DFT results

AgBa2Sb (Fm-3m), small electron polaron by r2SCAN+rVV10 (remark: no self-trapped carrier was found) => self-trapping energy EST 0.00 eV
AlCdSSb (R3m), Al-on-Cd antisite defect, under the most favorable growth conditions for the defect by r2SCAN+rVV10 with HSE06 band edges => formation energy ΔEf with the Fermi level at the center of the bandgap 0.35 eV
beta-Ga2O3 (C2/m), Cl on O's site next to Sn on Ga's site by DFT-HSE06 => Eb for Fermi level at the host's own trapped hole's level (energy released on pairing) -0.87 eV, Eb for Fermi level in the middle of the gap (energy released on pairing) -0.87 eV, Eb for Fermi level at the conduction band minimum (energy released on pairing) -0.87 eV, Eb for neutral pair from neutral constituents (energy released on pairing) -0.87 eV
Y3BiO7 (P-1), O vacancy, site 2i at 0.45 0.36 0.66 by DFT-HSE06 (remark: further charges may be stable) => (0/2+) transition level above the valence band 1.78 eV, (0/2+) transition level below the conduction band 1.27 eV
OZn, Zn vacancy hopping, -2 charge state by DFT-r2SCAN (remark: not checked against measurements) => migration energy for a single jump over the second-shortest distance (3.24 Å) 1.01 eV
Ba3SiI2 (Fddd), (001) surface, ending in half a plane of Ba over I, from the bulk band edges by DFT-HSE06 => valence band maximum below the vacuum level 2.38 eV
CuHg2AlTe4 (Pmn21), (100) surface, ending in Hg2Te2 over CuAlTe2, from the bulk band edges by DFT-HSE06 => electron affinity χ 4.15 eV
β-Cl4Re (010) surface, terminated by 2 Cl over 2 Cl by r2SCAN+rVV10 => mean in-plane tensile surface stress 0.0 N/m
Sr2.7Ba0.3V2O8 (R-3m), random mixed crystal by DFT-HSE06 (remark: The cell didn't keep the structure that is given, since the atoms of one kind of site moved 0.20 Å together, so its values are those of a distorted form) => energy gap Eg from the VBM to the CB valley at k ≈ (0.38, 0, 1.13) 5.42 eV, Ec(Γ) − E_VBM 5.63 eV
La2Cu2In (P4/mbm), (201) surface, ending in Cu over La by DFT-r2SCAN => mean in-plane tensile surface stress 1.0 N/m
MnNi2Se3 (P2_1/m) by r2SCAN+rVV10 => net magnetization 0.00 μB per atom
ε-OTi (10-10) surface, terminated by a half-occupied layer of OTi over Ti by DFT-r2SCAN => electron work function 3.78 eV; vs experiment: OTi (phase not stated): work function = 4.7 eV (photoemission spectroscopy)
WMoS4 (P-6m2), F on S's site, site 2g at 0 0 0.38 by r2SCAN+rVV10 with HSE06 band edges => number of singly occupied orbitals in the +1 charge state 0.00, number of singly occupied orbitals in the 0 charge state 1, number of singly occupied orbitals in the -1 charge state 0.00
CaSc2TiO6 (R3), O vacancy, site 9b at 0.08 0.71 0.28 by DFT-HSE06 (remark: further charges may be stable) => (+/2+) double donor level above the valence band 3.59 eV, (+/2+) double donor level below the conduction band 1.61 eV, (0/+) donor level above the valence band 4.16 eV, (0/+) donor level below the conduction band 1.04 eV
Cd2HgSe3 (Cc), In substituting for Cd, site at 0.5 0.08 0.5, multiplicity 4, Wyckoff letter a by DFT-HSE06 => (0/+) donor level above the valence band 0.94 eV, (0/+) donor level below the conduction band 0.00 eV
As2S0.75Se2.25 (P2_1/c), random mixed crystal by DFT-HSE06 => calculated band gap 2.14 eV
clinopyroxene O3SiZn, Zn-on-Si antisite defect, under the most favorable growth conditions for the defect by r2SCAN with HSE06 band edges (remark: further charges may be stable) => formation energy E_f of the defect with charge 0 for a Fermi level at the top of the valence band 4.17 eV, formation energy E_f of the defect with charge -1 for a Fermi level at the top of the valence band 5.22 eV, formation energy E_f of the defect with charge -2 for a Fermi level at the top of the valence band 7.98 eV
CaSb10O10S6 (C2/c), La on Ca's site, in the growth that favours it most by r2SCAN with HSE06 band edges (remark: further charges may be stable; The perfect crystal gains by a distortion that a defect or a carrier set off in another calculation, so it is probably unstable at 0 K, and these numbers are for the undistorted form) => formation energy ΔEf with the Fermi level at the center of the bandgap -0.04 eV
C32H28F6N8O4Zn (P-1), small electron polaron by r2SCAN+rVV10 => self-trapping energy EST 0.20 eV, energy level below the conduction band minimum 0.59 eV, strain energy of the distorted lattice 0.39 eV
BaYF5 (C2/c), (010) surface, ending in 2 F over Ba, from the bulk band edges by DFT-HSE06 => electron affinity χ -1.20 eV
MgO3Sn2 (Pnma), Mg self-interstitial by DFT-HSE06 (remark: further charges may be stable) => (0/2+) transition level above the valence band 1.12 eV, (0/2+) transition level below the conduction band 0.51 eV
La2MgTe5Zn (Cmc2_1), Zr substituting for La, lattice site 4a (0 0.13 0.38), growth environment most favourable for its incorporation by r2SCAN+rVV10 with HSE06 band edges => formation energy ΔEf with the Fermi level at the center of the bandgap 1.10 eV
BaO3Te (001) surface (P2_1/m), terminated by O over Te by DFT-r2SCAN => calculated electronic band gap of the surface 3.15 eV
ordered ZnTe0.25Se0.75 (P-43m), Te-on-Zn antisite defect, under the most favorable growth conditions for the defect by r2SCAN+rVV10 with HSE06 band edges => formation energy E_f of the defect with charge +3 for a Fermi level at the top of the valence band 2.02 eV, formation energy E_f of the defect with charge +2 for a Fermi level at the top of the valence band 1.14 eV, formation energy E_f of the defect with charge +1 for a Fermi level at the top of the valence band 1.52 eV, formation energy E_f of the defect with charge 0 for a Fermi level at the top of the valence band 2.25 eV, formation energy E_f of the defect with charge -1 for a Fermi level at the top of the valence band 3.87 eV, formation energy E_f of the defect with charge -2 for a Fermi level at the top of the valence band 5.68 eV
BiS6Sc3 (100) surface (P2_1/m), terminated by S over Sc, S and S, from the bulk band edges by DFT-r2SCAN => valence band maximum below the vacuum level 5.64 eV
C13H11ClCuN3 (Cmc2_1), Br substituting for Cl, atomic chemical potentials pinned by the products of host decomposition by r2SCAN+rVV10 with HSE06 band edges => formation energy E_f of the defect with charge 0 for a Fermi level at the top of the valence band 0.02 eV
Mg2CrRh5B2 (P4/mbm), neutral Cr vacancy, Cr-rich by DFT-r2SCAN => formation energy 1.73 eV
orthorhombic perovskite O3SnSr (Pnma), O self-interstitial by r2SCAN with HSE06 band edges (remark: further charges may be stable) => (0/+) donor level above the valence band 0.98 eV, (0/+) donor level below the conduction band 2.55 eV, (2-/0) transition level above the valence band 3.09 eV, (2-/0) transition level below the conduction band 0.45 eV
Br6Rb2W (20-1) surface (C2/m), terminated by RbBr3 over W by r2SCAN+U+rVV10 => out-of-plane displacement of outer bromine atoms (positive away from the slab centre) 0.02 angstrom, out-of-plane displacement of outer rubidium atoms (positive away from the slab centre) -0.24 angstrom
CdMg2S3 (Fdd2), Ni substituting for Mg, site at 0 0 0, multiplicity 8, Wyckoff letter a by r2SCAN with HSE06 band edges (remark: further charges may be stable) => number of singly occupied orbitals in the +1 charge state 3, number of singly occupied orbitals in the 0 charge state 2, number of singly occupied orbitals in the -1 charge state 1
HfO2 (Pca21), Al on Hf's site next to F on O's site by PBE0 => (0/+) donor level above the valence band 1.04 eV, (2-/0) transition level above the valence band 5.97 eV
CdGeN2 (Pna21), (110) surface, ending in CdN over Cd, from the bulk band edges by DFT-r2SCAN => valence band maximum below the vacuum level 5.43 eV